DFT results

CoRh2InB (P4/mmm) by r²SCAN → CIELAB lightness 80, a* 1, CIE b* 9, chroma C* 9
intermetallic Y5Mg (P4/mmm, tetragonal) by r²SCAN → CIELAB lightness 76, a* -1, CIE b* 1, chroma C* 2
intermetallic TiPtCu (I4mm, tetragonal) by r²SCAN → CIELAB lightness 72, a* 2, CIE b* -8, chroma C* 8
intermetallic Y2PdSn4 (Amm2, orthorhombic) by r²SCAN → CIELAB lightness 79, a* -1, CIE b* 4, chroma C* 4